Relaxed structures from a DFT study of interstitial H in amorphous In-Zn oxide (In:Zn = 2:1)

They can include metastable forms and reference structures, such as a clean host or a free molecule. Learned potentials proposed many of the starting structures, and made any amorphous part.

A periodic cell (HIn48O96Zn24, charge -1), relaxed in r2SCAN:
169
Lattice="13.0532 0 0 0 13.0532 0 0 0 13.0532" pbc="T T T"
O 9.804 8.925 0.206
Zn 4.292 4.638 0.258
O 0.108 7.911 0.279
In 0.982 12.153 0.34
Zn 10.221 10.862 0.469
O 4.742 11.429 0.535
O 7.051 3.519 0.555
O 5.243 6.289 0.563
O 5.295 0.981 0.699
Zn 6.585 10.6 0.738
In 11.106 0.787 0.781
O 11.996 11.854 0.838
O 9.274 12.788 0.776
O 12.541 5.008 0.966
O 2.587 5.473 0.951
In 7.366 5.525 1.014
O 2.52 0.494 1.117
O 12.972 1.655 1.15
O 9.47 4.776 1.193
O 3.324 8.901 1.441
O 7.844 7.5 1.627
O 4.019 3.242 1.724
Zn 3.702 7.037 1.657
Zn 5.873 2.572 1.804
Zn 7.972 0.136 2.115
In 13.034 6.971 2.087
In 4.35 12.822 2.126
Zn 8.791 3.103 2.204
Zn 9.636 8.422 2.248
O 10.528 2.11 2.336
In 12.384 3.358 2.266
O 7.155 11.412 2.292
O 1.198 11.544 2.377
O 10.236 10.384 2.484
In 1.049 0.814 2.73
O 11.036 7.188 2.716
O 7.367 1.842 2.842
In 12.25 10.832 2.811
Zn 10.189 5.516 2.896
In 2.775 4.546 2.968
O 6.501 5.431 3.034
O 0.431 8.932 2.971
In 2.458 9.919 3.016
H 3.893 6.283 3.132
O 1.138 3.047 3.376
O 1.174 5.948 3.441
In 6.628 7.533 3.369
O 3.906 11.449 3.586
O 12.296 -0.001 3.7
O 11.617 4.45 3.812
O 8.352 8.776 3.85
In 8.614 10.875 3.821
O 8.998 4.256 3.85
O 8.97 12.956 3.933
Zn 10.604 0.967 4.048
O 2.449 0.882 4.16
O 5.224 0.84 4.44
O 5.23 8.629 4.48
Zn 5.26 10.532 4.661
In 7.268 0.737 4.917
In 7.301 4.782 4.872
O 12.178 10.388 4.914
O 3.52 3.962 4.986
O 2.322 9.47 5.042
O 6.888 11.448 5.043
In 0.019 5.299 5.055
In 0.402 8.687 5.083
Zn 10.259 3.703 5.258
In 1.801 2.425 5.418
Zn 4.814 2.542 5.363
O 7.096 6.804 5.403
Zn 12.843 12.258 5.364
In 3.548 12.813 5.449
O 10.176 1.838 5.74
In 8.679 8.183 5.809
O 6.696 2.967 5.895
O 9.302 10.353 5.984
O 0.516 6.974 6.119
O 1.5 12.153 6.297
O 1.212 4.18 6.431
O 11.592 4.613 6.41
In 5.387 7.842 6.443
O 4.425 11.259 6.485
O 3.465 1.606 6.622
O 0.185 1.682 6.616
O 8.799 4.82 6.594
O 10.497 7.773 6.561
In 11.23 10.063 6.79
O 7.954 0.119 6.921
In 3.055 5.04 6.894
In 7.566 11.002 6.933
In 2.363 10.245 6.999
O 11.606 12.294 7.008
O 4.939 5.933 7.204
O 7.171 8.838 7.231
O 0.307 9.463 7.293
In 10.061 0.613 7.432
In 10.417 5.892 7.578
In 12.595 3.317 7.727
In 7.774 3.488 7.719
O 3.965 8.891 7.662
In 0.447 0.057 7.923
Zn 0.659 7.411 8.036
O 2.266 6.253 8.449
O 3.599 3.759 8.644
In 4.724 11.461 8.61
O 5.27 0.484 8.749
In 3.622 1.698 8.737
O 8.888 2.027 8.659
O 2.691 11.488 8.726
O 11.997 6.786 8.84
O 10.897 9.825 8.805
O 10.939 4.204 8.939
Zn 5.219 4.996 8.938
O 6.833 11.27 8.873
In 7.352 0.453 8.994
Zn 7.573 7.93 8.953
O 9.04 6.664 9.12
O 1.704 1.112 9.327
O 11.849 1.409 9.275
Zn 12.977 9.826 9.339
O 6.607 3.814 9.363
O 0.64 3.857 9.438
In 3.531 7.807 9.374
O 9.338 12.617 9.386
O 0.084 11.748 9.538
O 1.533 8.625 9.565
Zn 9.545 10.75 9.84
In 10.572 8.033 9.884
O 5.84 8.151 9.865
In 2.461 4.785 10.16
In 10.263 2.703 10.274
In 12.266 5.299 10.319
O 8.561 9.133 10.291
O 4.271 5.946 10.355
In 2.05 12.303 10.524
In 11.637 12.713 10.627
In 6.625 10.003 10.701
Zn 8.856 5.678 10.843
O 4.726 10.99 10.764
In 0.435 2.256 10.854
O 12.207 8.841 10.977
O 7.068 1.054 11.081
O 8.799 3.813 11.239
O 3.587 0.601 11.272
O 1.032 5.968 11.265
In 6.801 3.178 11.496
O 10.721 6.357 11.541
O 11.841 3.592 11.586
In 1.155 8.104 11.562
O 3.392 8.164 11.592
O 10.3 11.396 11.567
O 0.389 0.303 11.706
In 5.439 7.126 11.73
O 10.468 1.142 11.769
In 8.749 12.928 11.796
O 1.938 3.313 11.92
O 4.74 3.411 11.866
In 5.386 12.785 11.934
O 7.503 6.451 11.996
O 1.896 10.831 12.084
O 7.189 11.569 12.056
Zn 11.388 8.086 12.635
O 6.254 9.046 12.616
In 3.747 9.913 12.629
Zn 8.1 8.18 12.802
In 3.414 2.021 12.897
Zn 10.833 4.768 12.905
Zn 1.104 4.877 12.941

A periodic cell (HIn48O96Zn24, charge -1), relaxed in HSE06:
169
Lattice="13.0532 0 0 0 13.0532 0 0 0 13.0532" pbc="T T T"
O 9.814 8.931 0.21
Zn 4.311 4.627 0.253
O 0.113 7.88 0.271
In 0.962 12.177 0.337
O 6.997 3.555 0.522
O 5.236 6.297 0.539
Zn 10.228 10.868 0.471
O 4.745 11.397 0.503
O 5.276 0.944 0.695
Zn 6.591 10.6 0.715
In 11.097 0.792 0.779
O 11.994 11.869 0.848
O 9.278 12.788 0.755
O 2.587 5.452 0.939
O 12.539 4.973 0.971
In 7.359 5.529 1.025
O 2.498 0.504 1.111
O 12.96 1.63 1.182
O 9.452 4.742 1.199
O 3.307 8.911 1.438
Zn 3.683 7.032 1.621
O 7.852 7.495 1.642
O 4.013 3.227 1.704
Zn 5.877 2.543 1.767
In 4.282 12.768 2.042
Zn 7.982 0.104 2.11
In 13.037 6.977 2.087
Zn 9.66 8.421 2.248
O 10.539 2.093 2.345
Zn 8.802 3.087 2.256
In 12.401 3.345 2.279
O 7.197 11.368 2.281
O 1.196 11.547 2.361
O 10.257 10.384 2.501
In 1.045 0.805 2.746
O 11.046 7.162 2.689
O 7.366 1.812 2.823
In 12.254 10.852 2.827
Zn 10.206 5.484 2.884
In 2.784 4.541 2.955
O 0.425 8.943 2.977
In 2.443 9.929 3.002
O 6.531 5.454 3.052
H 3.879 6.251 3.12
O 1.154 3.034 3.369
O 1.162 5.931 3.415
In 6.665 7.534 3.392
O 3.907 11.469 3.56
O 12.309 13.03 3.721
O 11.63 4.427 3.819
In 8.622 10.852 3.821
O 9.005 4.255 3.879
O 8.386 8.761 3.868
O 8.965 12.931 3.943
Zn 10.606 0.948 4.053
O 2.41 0.864 4.197
O 5.241 0.861 4.545
O 5.26 8.622 4.486
Zn 5.235 10.532 4.657
In 7.253 0.659 4.907
In 7.319 4.801 4.891
O 12.177 10.389 4.93
O 3.509 3.964 4.988
In 0.017 5.316 5.039
O 2.318 9.524 5.029
O 6.889 11.416 5.042
In 0.419 8.719 5.086
Zn 10.266 3.699 5.283
In 1.803 2.441 5.418
Zn 4.833 2.575 5.42
O 7.114 6.81 5.424
Zn 12.856 12.251 5.395
In 3.558 12.842 5.463
O 10.204 1.827 5.745
In 8.678 8.191 5.831
O 6.68 3.063 5.944
O 9.3 10.355 6.005
O 0.489 6.998 6.085
O 1.214 4.206 6.405
O 11.602 4.645 6.407
In 5.385 7.841 6.443
O 1.496 12.172 6.353
O 4.406 11.279 6.493
O 3.446 1.625 6.632
O 0.201 1.716 6.648
O 8.818 4.826 6.623
O 10.476 7.785 6.597
In 11.231 10.068 6.797
O 7.938 0.11 6.911
In 3.057 5.045 6.886
In 7.559 10.992 6.932
In 2.37 10.264 7.004
O 11.591 12.31 7.026
O 4.922 5.947 7.194
O 7.162 8.839 7.229
O 0.324 9.468 7.291
In 10.025 0.603 7.412
In 10.418 5.895 7.584
O 3.937 8.86 7.636
In 12.614 3.363 7.709
In 7.776 3.513 7.739
In 0.417 0.088 7.945
Zn 0.652 7.407 8.014
O 2.262 6.252 8.433
O 8.878 2.024 8.641
O 3.59 3.769 8.641
In 4.721 11.501 8.619
In 3.613 1.718 8.722
O 5.262 0.513 8.758
O 11.997 6.768 8.843
O 10.92 9.825 8.804
O 6.81 11.279 8.849
O 2.707 11.437 8.766
O 10.952 4.186 8.927
Zn 5.202 5.014 8.935
In 7.345 0.453 8.988
Zn 7.582 7.943 8.958
O 9.056 6.676 9.135
O 1.723 1.105 9.329
O 11.873 1.399 9.328
Zn 12.993 9.837 9.344
O 0.642 3.861 9.426
O 6.611 3.858 9.367
In 3.516 7.811 9.363
O 9.304 12.622 9.376
O 0.09 11.764 9.549
O 1.521 8.601 9.576
Zn 9.573 10.761 9.836
In 10.585 8.033 9.859
O 5.84 8.153 9.866
In 2.449 4.797 10.142
In 10.267 2.696 10.264
In 12.253 5.284 10.316
O 8.561 9.161 10.264
O 4.249 5.965 10.352
In 2.053 12.315 10.523
In 6.627 10.005 10.693
In 11.662 12.729 10.656
In 0.433 2.262 10.833
O 4.749 10.995 10.759
Zn 8.859 5.676 10.856
O 12.199 8.817 10.971
O 7.071 1.055 11.071
O 8.794 3.797 11.207
O 3.589 0.578 11.296
O 1.018 5.942 11.255
In 6.796 3.18 11.478
O 10.726 6.339 11.545
In 1.138 8.056 11.548
O 11.84 3.584 11.57
O 3.377 8.175 11.583
O 10.317 11.421 11.555
O 0.394 0.323 11.71
In 5.445 7.137 11.719
O 10.46 1.148 11.776
In 8.755 12.931 11.779
O 1.935 3.298 11.898
O 4.738 3.391 11.851
In 5.393 12.779 11.917
O 7.503 6.449 12.005
O 7.195 11.58 12.036
O 1.901 10.879 12.096
Zn 11.384 8.063 12.626
O 6.283 9.041 12.595
In 3.713 9.913 12.613
Zn 8.105 8.17 12.818
In 3.413 2.022 12.877
Zn 10.835 4.756 12.914
Zn 1.103 4.854 12.937
